Calculated properties

Crystal & Space group & Case & Method & Remark & Result \\
\hline
La$_{3}$B$_{2}$N$_{4}$(100) surface & Immm & slab thickness = 3.6 Å & HSEsol+SOC & - & density of states within about 0.2 eV of the Fermi level 0.387 states/eV per atom \\
Hf$_{6}$In$_{2}$N(0001) surface & P$\bar{3}$m1 & slab thickness = 5.1 Å & PBEsol & - & density of states within about 0.2 eV of the Fermi level 1.016 states/eV per atom \\
Ti$_{3}$AuAl$_{2}$(100) surface & Cmmm & slab thickness = 5.8 Å & PBEsol & - & density of states within about 0.2 eV of the Fermi level 1.316 states/eV per atom \\
Ni6SiS2 & I4mm & (100) surface, 3.5 Å film & r2SCAN+rVV10 & - & density of states within about 0.2 eV of the Fermi level 1.015 states/eV per atom \\
ZrCd(100) surface & P4/nmm & slab thickness = 9.2 Å & HSE06 & - & density of states within about 0.2 eV of the Fermi level 0.759 states/eV per atom \\
La$_{2}$RuPd & Fm$\bar{3}$m & - & optB88-vdW & - & density of states within about 0.2 eV of the Fermi level 0.626 states/eV per atom; mean Fermi velocity 3.606 10⁵ m/s \\
V$_{3}$Mo$_{2}$Ru(110) surface & P4/mmm & slab thickness = 8.5 Å & HSE06 & - & density of states within about 0.2 eV of the Fermi level 0.578 states/eV per atom \\
NiCu$_{4}$Al$_{2}$(010) surface & Cm & slab thickness = 3.6 Å & HSE06 & doubtful & density of states within about 0.2 eV of the Fermi level 0.356 states/eV per atom \\
V$_{5}$W$_{2}$Cr(100) surface & I4/mmm & slab thickness = 8.5 Å & HISS & - & density of states within about 0.2 eV of the Fermi level 0.813 states/eV per atom \\
B2 GdCu(110) surface & - & slab thickness = 12.2 Å & r2SCAN & - & density of states within about 0.2 eV of the Fermi level 0.943 states/eV per atom; spin polarisation near the Fermi level 18.80 %; largest spin moment on one atom 7.324 μB \\
Sn$_{4}$PSe$_{3}$(100) surface & I4/mmm & slab thickness = 8.7 Å & HISS & - & density of states within about 0.2 eV of the Fermi level 0.147 states/eV per atom \\
TiGe & - & (001)-oriented film, thickness ≈ 9 Å, Hf substituted for the outermost Ti & r2SCAN & - & density of states within about 0.2 eV of the Fermi level 0.329 states/eV per atom \\
MgPtPdAl(110) surface & F$\bar{4}$3m & slab thickness = 13.1 Å & HISS & - & density of states within about 0.2 eV of the Fermi level 0.336 states/eV per atom \\
AgIn$_{3}$(11$\bar{2}$0) surface & P$\bar{6}$m2 & slab thickness = 6.5 Å & HSE06 & doubtful & density of states within about 0.2 eV of the Fermi level 0.314 states/eV per atom \\
Mg$_{2}$YGa$_{4}$(001) surface & C2/c & slab thickness = 8.7 Å & HISS & - & density of states within about 0.2 eV of the Fermi level 0.447 states/eV per atom \\
PdZrAs2 & P4/nmm & (100) surface, 3.9 Å film & MGGAC & doubtful & density of states within about 0.2 eV of the Fermi level 0.327 states/eV per atom \\
Mg5TiIr6 & Immm & (001) surface, 13.0 Å film & r2SCAN+D3(BJ) & - & density of states within about 0.2 eV of the Fermi level 0.434 states/eV per atom \\
ScPd$_{4}$Ga$_{2}$Al(10$\bar{1}$0) surface & R$\bar{3}$m & slab thickness = 3.8 Å & r2SCAN & - & density of states within about 0.2 eV of the Fermi level 0.477 states/eV per atom \\
Pd$_{2}$Au$_{5}$Ag$_{2}$(100) surface & C2/m & slab thickness = 8.5 Å & r2SCAN & - & density of states within about 0.2 eV of the Fermi level 0.250 states/eV per atom \\
TiTaAl & P63/mmc & (10-10) surface, 11.8 Å film & PBEsol & - & density of states within about 0.2 eV of the Fermi level 0.755 states/eV per atom \\
LaRuSn$_{3}$(100) surface & I4mm & slab thickness = 7.1 Å & r2SCAN+SOC & - & density of states within about 0.2 eV of the Fermi level 0.695 states/eV per atom \\
SrCo$_{4}$Ge$_{6}$ & - & (001)-oriented film, thickness: approx. 8 Å, indexing: ordered cell, substitution: Sn for outermost Ge & PBEsol & - & density of states within about 0.2 eV of the Fermi level 0.524 states/eV per atom \\
Nb$_{8}$Ni(110) surface & I4/mmm & slab thickness = 6.8 Å & HSE06 & - & density of states within about 0.2 eV of the Fermi level 0.881 states/eV per atom \\
RuRhZnSn & F$\bar{4}$3m & - & HISS+SOC & - & density of states within about 0.2 eV of the Fermi level 0.214 states/eV per atom; mean Fermi velocity 10.38 10⁵ m/s \\